DFT results

CuAu-ordered GaP₀.₅As₀.₅ was studied in DFT-PBEsol (remark: without LO-TO splitting), where its highest-frequency Γ mode without LO–TO splitting equals 344 cm^-1.
ordered Mg₀.₅Hg₀.₅Se₀.₅Te₀.₅ (Pmm2, no. 25) was studied in PET-OMAD-S (machine-learned potential) (remark: without LO-TO splitting), where its highest-frequency Γ mode without LO–TO splitting equals 269 cm^-1.
Ag1 As1 Cl1 In1 (P3m1, no. 156) (ε_biax = +1% in the (0001) plane) was studied in DFT-PBEsol (remark: without LO-TO splitting), where its highest-frequency Γ mode without LO–TO splitting equals 230 cm^-1.
Ga2 N1 P1 (P-4m2, no. 115) was studied in MACE-MPA-0 (machine-learned potential) (remark: without LO-TO splitting), where its highest-frequency Γ mode without LO–TO splitting equals 356 cm^-1.
CsCl-type YRh (P = 8 GPa) was studied in PW91 (remark: without LO-TO splitting), where its highest-frequency Γ mode without LO–TO splitting equals 168 cm^-1.
Within DFT-PBE, thallium antimony ditelluride (R-3m, no. 166) (remark: without LO-TO splitting) is found to have a highest-frequency Γ mode without LO–TO splitting of 130 cm^-1.
Within PBE+D3(BJ), InGa2AlAs4 (P-4m2) (remark: without LO-TO splitting) is found to have a highest-frequency Γ mode without LO–TO splitting of 371 cm^-1.
Within DFT-PBE, ordered Mg₀.₂₅Zn₀.₇₅O (I-42m, no. 121) (ε_biax = +3% in the (100) plane) (remark: without LO-TO splitting) is found to have a highest-frequency Γ mode without LO–TO splitting of 510 cm^-1.
Within SevenNet-l3i5 (machine-learned potential), CaCu₂ZrSn₂ intermetallic (R3m, no. 160) (remark: without LO-TO splitting) is found to have a highest-frequency Γ mode without LO–TO splitting of 207 cm^-1.
ordered W₀.₅Mo₀.₅SSe (P-6m2, no. 187) was studied in r2SCAN+D3(BJ) (remark: without LO-TO splitting), where its highest-frequency Γ mode without LO–TO splitting equals 463 cm^-1.
Within MACE-MPA-0 (machine-learned potential), TiNbO₄ (titanium niobium oxide) (Pmn2₁, no. 31) (remark: without LO-TO splitting) is found to have a highest-frequency Γ mode without LO–TO splitting of 585 cm^-1.
Br1 Co2 P1 (P-6m2, no. 187) (ε_biax = -0.5% in the (0001) plane) was studied in DFT-PBEsol (remark: without LO-TO splitting), where its highest-frequency Γ mode without LO–TO splitting equals 430 cm^-1.